Calculated properties

GaN, Pt dopant on a Ga site, charge +2, spin 1/2, about Cs symmetry, nucleus: Ga with 4 N at 1.93 to 2.02 Å, 3.27 Å from the atom with the most spin, mean of 2 alike
functional: PBEsol on HSE06 geometries
remark: the isotropic part lacks core polarization
gallium-69 contact hyperfine constant: 18.8 MHz
⁶⁹Ga anisotropic hyperfine parameter b (A∥ = a + 2b): 3.18 MHz

beta-Ga2O3 [C2/m], Hf–vacancy complex (Hf(Ga)–V(Ga)), charge -1, spin 1/2, on the Ga site with 4 O at a mean 1.84 Å and the Ga site with 4 O at a mean 1.84 Å, about Cs symmetry, nucleus: Ga with 6 O at 1.93 to 2.11 Å, 1.99 Å from the atom with the most spin, mean of 2 alike
functional: r²SCAN on HSE06 geometries
remark: this charge is never the stable one; the isotropic part lacks core polarization; in a test radical the isotropic part was over 25% off the all-electron value
gallium-69 contact hyperfine constant: -88.2 MHz
⁶⁹Ga anisotropic hyperfine parameter b (A∥ = a + 2b): -0.92 MHz